formula & space group & functional & electron band mass [m0] \\
\hline
MgNbF6 & C2/m & DFT-r2SCAN & 14.00 \\
C$_{20}$H$_{42}$S$_{2}$ & P$\bar{1}$ & r²SCAN+rVV10 & 2.20 \\
Tl$_{2}$BaCeCl$_{8}$ & Pmmm & r²SCAN+rVV10 & 21.00 \\
spinel mercury indium sulfide & - & DFT-r2SCAN & 0.10 \\
monoclinic K₃TmF₆ (potassium thulium fluoride) & P2₁/c, monoclinic & DFT-r2SCAN & 0.58 \\
Hg$_{3}$CrO$_{2}$F$_{6}$ & C2/m & r²SCAN+U+rVV10 & 33.00 \\
Sr2MgN2 & Ibam & DFT-r2SCAN & 0.47 \\
double perovskite La$_{2}$CoTiO$_{6}$ & - & r²SCAN+U & 11.00 \\